Calculated properties

formula	theory	remark	result
P4/mmm NbRu(101) on Ia-3 Gd2O3(110)	r2SCAN+rVV10	this method failed a lab check: work of separation	work of separation 1.89 J/m²
RuO₂(110)/Sb₂Te₃(0001) interface	r2SCAN+rVV10	this method failed a lab check: work of separation	work of separation 0.47 J/m²
Zr₃Al₃C₅(0001)/SrBi₂Ta₂O₉(100) interface	r2SCAN+rVV10	this method failed a lab check: work of separation	work of separation 3.18 J/m²
Nb₅Ge₃(110)/ZnTe(110) interface	r2SCAN+rVV10	this method failed a lab check: work of separation	work of separation 1.83 J/m²
Au(001) coating on KCl(001) (rock salt structure)	r2SCAN+rVV10	this method failed a lab check: a work of adhesion's change between two substrates	work of separation 0.43 J/m²; work of adhesion (at most twice the metal's surface energy) 0.43 J/m²; contact angle 134 degrees
Ni(110)/ThRh₃(110) interface	r2SCAN+rVV10	-	work of separation 4.22 J/m²; shortest distance across 2.35 Å; contact potential 0.27 eV
ScAs(100)/InGaSb₂(001) [zincblende (100)] interface	r2SCAN+rVV10	this method failed a lab check: work of separation	work of separation 0.66 J/m²
LaGa₂(0001)/Cr₂O₃(0001) interface	r2SCAN+rVV10	this method failed a lab check: work of separation	work of separation 2.57 J/m²
NdHg(110)/Cr(110) interface	r2SCAN+rVV10	-	work of separation 2.92 J/m²; shortest distance across 2.78 Å; contact potential -1.54 eV
Fm-3m HfO2(110) on P-1 HfZrO4(001) [baddeleyite (001)]	r2SCAN+rVV10	-	work of separation 2.01 J/m²; shortest distance across 1.93 Å; interface dipole -1.27 eV
Y₃TaO₇(100)/ScNiSb(110) interface	r2SCAN+rVV10	-	work of separation 1.31 J/m²; shortest distance across 1.94 Å; interface dipole -2.16 eV
Au(100)/ThSe(100) interface	r2SCAN+rVV10	-	work of separation 2.39 J/m²; shortest distance across 3.02 Å; contact potential 2.57 eV
SrMg(110)/TaP(101) interface	r2SCAN+rVV10	-	work of separation 2.69 J/m²; shortest distance across 2.46 Å; contact potential -2.62 eV
CuS(0001)/LaCu₂(0001) interface	r2SCAN+rVV10	-	work of separation 3.80 J/m²; shortest distance across 2.62 Å; contact potential 0.91 eV
Sn(100) coating on Li₂O(111) (antifluorite structure)	r2SCAN+rVV10	this method failed a lab check: a work of adhesion's change between two substrates	work of separation 0.41 J/m²; work of adhesion (at most twice the metal's surface energy) 0.41 J/m²; contact angle 108 degrees
Na(110) coating on Ti₂N(110) (anti-rutile structure)	r2SCAN+rVV10	-	work of separation 1.16 J/m²; work of adhesion (at most twice the metal's surface energy) 0.53 J/m²; contact angle 0 degrees; spacing 2.26 Å
AlN(101̄0)/MgCN₂(011̄2) interface	r2SCAN+rVV10	-	work of separation 1.85 J/m²; shortest distance across 1.94 Å; interface dipole 0.59 eV
P-62m CaAgP(10-10) on F-43m GaAs(111)B	r2SCAN+rVV10	-	work of separation 1.80 J/m²; shortest distance across 2.35 Å
AlAs(100)/MgF₂(100) interface	r2SCAN+rVV10	-	work of separation 1.07 J/m²; shortest distance across 1.73 Å; interface dipole 1.22 eV
NbC(100)/BiCuS₂(001) interface	r2SCAN+rVV10	this method failed a lab check: work of separation	work of separation 1.12 J/m²
Au(100)/HfH₂(101) interface	r2SCAN+rVV10	-	work of separation 2.85 J/m²; shortest distance across 2.40 Å; contact potential 1.35 eV
RuO₂(100)/FeP₂(010) interface	r2SCAN+rVV10	this method failed a lab check: work of separation	work of separation 2.18 J/m²
C2/m CoGe(100) on I41/amd Sn(100)	r2SCAN+rVV10	-	work of separation 1.87 J/m²; shortest distance across 2.58 Å; contact potential 0.65 eV
Fd-3m LuIr2(100) on P4132 Nb3Al2C(100)	r2SCAN+rVV10	-	work of separation 4.46 J/m²; shortest distance across 2.02 Å; contact potential 0.88 eV
Ni₃S₂(101̄1)/Ca₄P₂O(001) interface	r2SCAN+rVV10	this method failed a lab check: work of separation	work of separation 1.30 J/m²
Mo(110) coating on SnO(001) (litharge structure)	r2SCAN+rVV10	this method failed a lab check: a work of adhesion's change between two substrates	work of separation 1.71 J/m²; work of adhesion (at most twice the metal's surface energy) 1.71 J/m²; contact angle 119 degrees
Pm-3m LaSn3(100) on Fm-3m GdSb(100)	r2SCAN+rVV10	-	work of separation 1.06 J/m²; shortest distance across 3.12 Å; contact potential -0.83 eV
Cu(001) coating on Ni₂Si(101) (Co2Si structure)	r2SCAN+rVV10	-	work of separation 3.31 J/m²; work of adhesion (at most twice the metal's surface energy) 3.31 J/m²; contact angle 50 degrees; spacing 1.53 Å
Fm-3m ZrC(100) on F-43m GaSb(110)	r2SCAN+rVV10	this method failed a lab check: work of separation	work of separation 0.95 J/m²
ZnP₂(001)/Sr₂GeSe₄(010) interface	r2SCAN+rVV10	-	work of separation 0.48 J/m²; shortest distance across 2.47 Å; interface dipole 0.90 eV
PtP₂(100)/CaZn₂As₂(101̄1) interface	r2SCAN+rVV10	-	work of separation 0.94 J/m²; shortest distance across 2.34 Å; interface dipole 1.68 eV
MgGeP₂(101)/BeO(101̄0) interface	r2SCAN+rVV10	-	work of separation 0.80 J/m²; shortest distance across 2.06 Å; interface dipole 1.06 eV